Calculated properties

HfCdF6 in Fm-3m, No. 225 by HSE06 with spin-orbit coupling where it matters, over all directions => mean electron mass 0.64 electron masses